First-principles data

| compound | method | remark | Eth (thermochemical, 0 K) [eV] |
|---|---|---|---|
| loss of neutral SH on electron ionization of gas-phase Mg(SH) to leave Mg⁺ and 2 free electrons | CCSD(T)//ωB97X-D3(BJ) | not checked against measurements | 9.59 |